DFT results

Compound; System; Method; Remark; Segregation energy from the fifth atomic layer to the top atomic layer (negative if favourable) [eV]; Segregation energy from the fifth atomic layer to the second atomic layer (negative if favourable) [eV]; Segregation energy from the fifth atomic layer to the third atomic layer (negative if favourable) [eV]; Segregation energy from the fifth atomic layer to the fourth atomic layer (negative if favourable) [eV]
clean AlN(11-20) surface; neutral Sc atom on Al's site, 1.07 nm² cell; r²SCAN+rVV10; this method missed its lab check; -1.23; -0.14; -0.09; 0.03